DFT results

compound  space group  system  functional  remark  result
selenium(IV) oxide (SeO₂)  Pmc2₁, #26  Pb dopant on a Se site (PbSe) (site 2 of 2), 25% Pb  rVV10  -  mean distance between the dopant and its 3 nearest neighbours 2.186 Å; relative change in mean atomic volume 4.210 %
Ca2Au2PSb  P3m1  Te substituting for Sb, 1 in 9  r2SCAN  -  mean distance between the dopant and its 3 nearest neighbours 2.989 Å; relative change in mean atomic volume -0.585 %
tantalum niobium molybdenum sulfide Ta₂NbMo₂S₁₀  P1, #1  Sb dopant on a S site (SbS) (site 5 of 10), 1 in 20  r2SCAN+D3(BJ)  doubtful: a label or description may not fit the structure that was computed  mean distance between the dopant and its 3 nearest neighbours 2.895 Å
Hg3S2F2  I213  O substituting for F, 25% O  r2SCAN  doubtful  mean distance between the dopant and its 3 nearest neighbours 2.333 Å
AlB2-type molybdenum diboride  -  Se dopant on a B site (SeB), 6.25% Se  r2SCAN  -  mean distance between the dopant and its 3 nearest neighbours 2.464 Å; relative change in mean atomic volume 22.05 %
GaAlNAs  Cm  B substituting for Ga (next to 3 N), 1 in 9  PBEsol  -  mean distance between the dopant and its 3 nearest neighbours 1.507 Å; relative change in mean atomic volume 2.701 %
Sn₂OF₅  C2/m, #12  Br dopant on an O site (BrO), 1 in 4  r2SCAN  doubtful: a label or description may not fit the structure that was computed  mean distance between the dopant and its 3 nearest neighbours 2.620 Å
rutile NiF2  P42/mnm  O substituting for F, 1 in 16  r2SCAN  doubtful: the run may have ended in a false, metastable or unconverged electronic or spin state  mean distance between the dopant and its 3 nearest neighbours 1.870 Å
ordered Sn₀.₇₅Ge₀.₂₅Se  Pm, #6  Al dopant on a Ge site (AlGe), 1 in 4  rVV10  -  mean distance between the dopant and its 3 nearest neighbours 2.470 Å; relative change in mean atomic volume 0.272 %
β-arsenic tritelluride  R-3m, #166  Pt dopant on a Te site (PtTe) (3-fold site), 1 in 21  r2SCAN+rVV10  -  mean distance between the dopant and its 3 nearest neighbours 2.550 Å; relative change in mean atomic volume -1.975 %
zirconium titanium tin sulfide ZrTi₂Sn₂S₁₀  -  Bi dopant on a S site (BiS) (next to 3 Ti) in a sheet, 1 in 30  r2SCAN  doubtful: a label or description may not fit the structure that was computed  mean distance between the dopant and its 3 nearest neighbours 2.823 Å
ordered Ga₀.₈₇₅Al₀.₁₂₅Te₀.₃₇₅Se₀.₆₂₅  P3m1, #156  Cl dopant on a Se site (ClSe) (site 4 of 5), 20% Cl  r2SCAN+D3(BJ)  doubtful  mean distance between the dopant and its 3 nearest neighbours 2.748 Å
GeS  P21/m  Pb substituting for Ge, 6.25% Pb  r2SCAN+rVV10  doubtful: a label or description may not fit the structure that was computed  mean distance between the dopant and its 3 nearest neighbours 2.801 Å
HfVS₂Se₂  -  Sb dopant on a Se site (Sb_Se) (next to 2 Hf and 1 V) in a sheet, 1 in 12  PBEsol  doubtful: a label or description may not fit the structure that was computed  mean distance between the dopant and its 3 nearest neighbours 2.839 Å
strontium nickel oxide SrNi₄O₈  R-3m, #166  Al dopant on an O site (AlO) (site 2 of 2), 1 in 16  r2SCAN  -  mean distance between the dopant and its 3 nearest neighbours 1.756 Å; relative change in mean atomic volume -4.269 %
ordered ScTa₀.₅Nb₀.₅O₄  Immm, #71  N dopant on an O site (NO) (next to 2 Sc and 1 Ta), 12.5% N  r2SCAN  doubtful: a reported test of magnetic order or of stability may not show what is said of it  mean distance between the dopant and its 3 nearest neighbours 2.110 Å